When Tc on In's site in bixbyite In2O3 [Ia-3] (charge +3, spin 1/2, on the In site with 6 O at a mean 2.19 Å, about C2 symmetry, nucleus: In with 5 O at 2.12 to 2.18 Å, 3.49 Å from the atom with the most spin, mean of 2 alike) is calculated with PBEsol on HSE06 geometries, the quadrupole coupling eQVzz/h of ¹¹⁵In is 221 MHz and the net spin on the atom (in its Voronoi cell) is 0.002 electrons.
We ran DD-PBE0 on HSE06 geometries on a W-for-In substitution complexed with a Zn-site vacancy in IGZO [P2/m] (Ga and Zn ordered in rows, charge 0, spin 1/2, on the In site with 6 O at a mean 2.19 Å, about C1 symmetry, nucleus: In with 6 O at 2.16 to 2.21 Å, 3.48 Å from the atom with the most spin) (remark: sensitive to the k-mesh) and found that its quadrupole coupling eQVzz/h of ¹¹⁵In is 161 MHz and its net spin on the atom (in its Voronoi cell) is 0.004 electrons.